Calculated properties

Compound; Symmetry; System; Functional; Remark; Result
RhAgAuZn3; I4/mmm; -; HSE03; -; volume 15 Å³/atom
TiTaSn; -; (001)-oriented slab, ca. 7 Å thick, outermost tin exchanged for lead; hybrid DFT (HSE06); -; DOS within ~0.2 eV of EF 0.507 states/eV per atom
Sr2Pt4Si3; I-4m2; -; PET-OMAD-S (machine-learned potential); -; formation enthalpy -0.9 eV atom⁻¹
Mo3Ru2Ni; P-6m2; neutral Ru vacancy, 54-atom cell, from the pure elements; DFT-LDA; doubtful: it includes the strain energy of another functional's geometry; formation energy 3.3 eV
TiTaFeCo; F-43m; point defect Va_Ta^0, 32-atom simulation cell; PBEsol+DMFT; -; "highest long-lived on-site d-electron moment in the paramagnetic (PM) phase 0.690 Bohr magnetons; max. d-shell μ_inst 1.781 Bohr magnetons"
TiPdAl; P63/mmc; (10-10) surface, d_slab = 15.4 Å; MS-B86bl; -; DOS within ~0.2 eV of EF 0.843 states/eV per atom
Sc2CF2; -; point defect Va_Sc^0 in a sheet, 35-atom simulation cell; DFT (PBEsol); -; "geometric thickness (center to center of the outermost atoms) 4.937 Å; average outward movement of the atoms coordinating the defect site 0.250 Å; displacement d_max of the most displaced host atom 0.430 Å"
In2GaAsSb2; I-4m2; -; r2SCAN+D3(BJ); -; computed electronic band gap 0.0 eV
palmierite-type Ba3Nb2O8; -; -; RS-DDH; -; "computed widest gap in the density of states around EF 7.117 eV; computed energy separation between the highest filled and lowest empty states 7.117 eV"
NaMg2InSe4; I-42m; (100) surface, d_slab = 15.6 Å; PBEsol+D3; doubtful: it includes the strain energy of another functional's geometry; surface energy γ 0.8 J/m²
VSi2; I4/mmm; point defect Pb_Si, 1 of 18 replaced; DFT (r2SCAN); -; "cell length a 3.163 Å; unit-cell edge length c 7.852 Å; average nearest-neighbor distance at the 10-coordinate dopant site 2.689 Å; atomic volume change ΔΩ/Ω0 4.280 %"
ordered HgS0.5Se0.5; I-42d; point defect Va_S^0, supercell size: 32 atoms, reference: pure elements; DFT (PBEsol); -; formation energy 1.9 eV
SrY2F8; C2; S substituting for F (site 3 of 4), 1 in 24; hybrid DFT (HSE06); -; "computed widest gap in the density of states around EF 3.341 eV; computed energy separation between the highest filled and lowest empty states 2.828 eV; total spin moment per cell 1 Bohr magnetons; largest on-site spin moment 0.699 Bohr magnetons"
KLi2SbSe4; I-42m; (100) surface, d_slab = 3.5 Å; DFT-LDA; -; EA 3.9 eV
Y2NiZn; P4/mmm; (110) surface, 7.2 Å film; DFT-LDA; doubtful: it includes the strain energy of another functional's geometry; surface energy γ 1.3 J/m²
Ga4AsBi3; P-43m; point defect Bi_As^0, 32-atom simulation cell; hybrid DFT (HSE06); -; DOS within ~0.4 eV of EF 0.034 states/eV per atom